Computed values

With r2SCAN, we obtain for a neutral V_O center in thortveitite-type Mg2As2O7 (O-rich) a formation energy of 2.25 eV. With r2SCAN, we obtain for a neutral V_O center in Ba2HfTaO6 (space group P-3m1) (O-rich) a formation energy of 6.99 eV. Calculations on a neutral V_Pt center in Pt2Bi3 (space group R-3) (Pt-rich) with r2SCAN yield a formation energy of 0.46 eV. With r2SCAN, we obtain for a neutral V_Mn center in Mn7Ni5Al4 (space group P-43m) (Mn-rich) a formation energy of 0.29 eV. With r2SCAN+rVV10, we obtain for a neutral V_Te center in Sr3MgCdSb2Te2 (space group P2/m) (Te-rich) a formation energy of 4.66 eV. Calculations on a neutral V_N center in Li9Zn7N8 (space group F-43m) (N-rich) with r2SCAN yield a formation energy of 0.25 eV. Calculations on a neutral V_O center in Ag3Nb4O12 (space group R3) (O-rich) with r2SCAN yield a formation energy of 1.15 eV. Calculations on a neutral V_Gd center in GdNi3 (space group P3m1) (Gd-rich) with r2SCAN yield a formation energy of 1.17 eV. Calculations on a neutral O vacancy in Cu3Ta2O8 (space group P-1) (O-rich) with r2SCAN yield a formation energy of 3.07 eV. With r2SCAN, we obtain for a neutral V_Ga center in LiBe2GaSe4 (space group I-4) (Ga-rich) a formation energy of 4.72 eV. Calculations on a neutral V_Hg center in ordered Hg0.5Cd0.5Te0.25Se0.75 (space group C2) (Hg-rich) with r2SCAN+rVV10 yield a formation energy of 1.86 eV. With r2SCAN, we obtain for a neutral V_O center in Pb3Ir4O14 (space group R-3m) (O-rich) a formation energy of -0.26 eV.